crystal	symmetry	case	theory	result
tetragonal InLiO	P-42m	-	PBE	volume per atom 17 Å3/atom
cubic CuHg2Sn	Fm-3m	same cell size and shape as Rh2CuSn	PBE	avg. NN distance rNN 2.692 Å; average of the 8 shortest interatomic distances from the Hg site 2.692 Å
W3MoGeSi7	I4mm	+1.5% biaxial strain in the (110) plane	PBE	volume per atom 14 Å3/atom
orthorhombic Co2Fe3	Fmmm	-2% biaxial strain parallel to (100)	PBEsol	volume per atom 11 Å3/atom